Computed values

DFT (PBEsol) run on rock-salt thulium monosulfide(001) slab, 5.5 Å thick film finished: net magnetic moment = 0.56 μB per atom